[r2SCAN+rVV10] (01-12) delafossite silver cobaltite surface (R-3m, #166): semilocal ionization energy = 5.23 eV, EA (semi-local DFT) = 4.17 eV
[r2SCAN+rVV10] Ba2Ca2Bi2O (I4/mmm), (001) surface: semilocal ionization energy = 2.83 eV, EA (semi-local DFT) = 2.19 eV
[r2SCAN+rVV10] (100) monoclinic ThTeO4 surface (P2_1/c, #14): semilocal ionization energy = 5.82 eV, EA (semi-local DFT) = 1.85 eV
[r2SCAN+rVV10] (001) tetragonal LiBiOCl2 surface (P4/nmm, #129): semilocal ionization energy = 7.43 eV, EA (semi-local DFT) = 4.42 eV